Simulation summary

Formula & Case & Functional & Highest single-atom vibrational wavenumber with all other atoms frozen [cm^-1] & Einstein wavenumber along the intermediate principal axis (all other atoms fixed) [cm^-1] & Einstein wavenumber along the softest principal axis (all other atoms fixed) [cm^-1] \\
\hline
AlN (aluminum nitride) & Si-Ti pair (Si_Al–Ti_Al), charge 0, C1 symmetry, atom: the defect's Si, with 4 N as neighbours & r2SCAN & 594 & 541 & 526 \\